Calculated properties

compound	symmetry	case	functional	result
ordered Ta<sub>0.25</sub>Nb<sub>0.75</sub>O<sub>2</sub> (010) surface	#65	slab thickness = 10.5 Å	MACE-MPA-0 (machine-learned potential)	surface energy 0.95 J/m2
cotunnite-type BaCl<sub>2</sub> (001) surface	-	slab thickness = 9.4 Å	PBEsol+D3	electron affinity 1.77 eV
rutile VO<sub>2</sub> (001) surface	-	slab thickness = 4.2 Å	DFT (r2SCAN)	ionization energy 5.33 eV
Zn<sub>3</sub>GeO<sub>4</sub>	#160	V<sub>Ge</sub><sup>0</sup>, 32-atom supercell	HSE06@PBE	computed widest gap near the Fermi level 1.133 eV; computed gap between filled and empty levels 1.133 eV